Simulation summary

Calculations on FeGa4In [I4/mcm] with r2SCAN yield a mass per unit volume of 7.049 g cm⁻³, an average distance from each atom to its closest neighbor of 2.614 Å, a lattice constant a of 6.379 Å, a cell length c of 10.41 Å and an average distance from In to its 2 nearest neighbors of 2.602 Å. Calculations on YNiZnSi2 [I-4m2] with MACE-MPA-0 (machine-learned potential) (remark: without LO-TO splitting) yield a top zone-centre optical mode of 435 cm⁻¹. With PBEsol, we obtain for the (110) tetragonal Ir4Mg surface [I4/m] (4.3 Å thick film) an E_vac − E_F of 4.82 eV. With r2SCAN+SOC, we obtain for a neutral Sn monovacancy (V_Sn) in tetragonal SnGa2Au5La [P4/mmm] (36 atoms per supercell) a DOS near E_F (about ±0.4 eV) of 0.368 states/eV per atom. Calculations on monoclinic Sn2SrRbCsS4 [Cm] with evGW0@PBEsol yield a calculated E_g of 1.83 eV. With PBEsol, we obtain for a Bi dopant on a Ge site (Bi_Ge) in monoclinic Al4La3Ge2 [C2/m] (on 1 of 6 sublattice sites) an energy of substitution of 0.84 eV. With PBEsol, we obtain for a (100)-oriented slab of Zn5Au2Co (approximately 8 Å thick, indexed in the unit cell of the ordered structure) an E_vac − E_F of 4.48 eV. Calculations on orthorhombic Y8C2Bi3Sb [Amm2] with MACE-MPA-0 (machine-learned potential) yield a Hill shear modulus of 19.66 GPa, a Hill Young's modulus E_H of 53.07 GPa, a highest zone-center phonon frequency of the computed cell of 481.3 cm⁻¹, an alloy formation enthalpy from the I4/mmm parent compounds Y4CSb2 and Y4CBi2 of 1.294 meV/atom, a Poisson's ratio ν_H in the Hill approximation of 0.349 and a v_L (polycrystal) of 3.573 km s⁻¹. With MACE-MPA-0+D3(BJ) (machine-learned potential), we obtain for orthorhombic Sn2AuAgSc2S8 [Imm2] a shear sound speed (polycrystalline) of 2.007 km s⁻¹ and a θ_D from elastic constants of 242.6 K. With r2SCAN, we obtain for the (100) surface of BaLaSi2 [Cmcm] (9.1 Å film) a surface energy γ of 0.95 J m⁻². Calculations on the (001) tetragonal AlCu2 surface [I41/amd] (11.1 Å thick film) with HSE06 yield an E_vac − E_F of 4.41 eV. Calculations on the (100) surface of HfTiCu [P4/nmm] (7.6 Å film) with optB88-vdW (remark: doubtful: it includes the strain energy of another functional's geometry) yield a surface energy γ of 2.18 J m⁻². With r2SCAN, we obtain for the (0001) rhombohedral Pd6La2P surface [R-3m] (5.7 Å thick film) an E_vac − E_F of 4.31 eV. With PBEsol, we obtain for a neutral B vacancy in LaIr4B4 [P42/n] (36-atom cell) (remark: doubtful: the cell isn't fully relaxed) a DOS near E_F (about ±0.4 eV) of 0.369 states/eV per atom. With LAK, we obtain for the (110) tetragonal AlLiTe2 surface [I-42d] (11.2 Å thick film) an electron affinity χ of 3.33 eV. With LDA, we obtain for an Al dopant on a Si site (Al_Si) (site 4 of 5) in monoclinic GeSi5C6 [Cm] (4% Al substitution) a DOS near E_F (about ±0.4 eV) of 0.070 states/eV per atom.